crystal  symmetry  case  theory  remark  total magnetic moment per atom [μB/atom]
NbV4Mn5  P4/mmm, tetragonal  (110) facet, thickness t = 4.1 Å  PBEsol  doubtful  0.27
NbCo2  P63/mmc, hexagonal  -  HSE06  -  1.44